TiRuPdGa (I-4m2) | rSCAN | enthalpy of formation: -0.7 eV per atom
Au₃Cd (Pm-3m) | RPA@r²SCAN | enthalpy of formation: -0.2 eV per atom
K4Na2PSb (P-6m2) | r²SCAN | enthalpy of formation: -0.5 eV per atom
P₃Cl (Cmc2₁) | HSE06+D3(BJ) (remark: doubtful) | enthalpy of formation: 0.1 eV per atom
Sc₂Si (P6₃/mmc) | HSE | enthalpy of formation: -0.6 eV per atom
HfFe₂Pd₉ (P-3m1) | HSE (remark: not the ground state) | enthalpy of formation: -0.6 eV per atom
Sr₂Mg₂SeS₃ (Pmm2) | PET-OMat-S (machine-learned potential) | enthalpy of formation: -1.7 eV per atom
Ba₂CN₂BrCl (Cm) | r²SCAN | enthalpy of formation: -1.8 eV per atom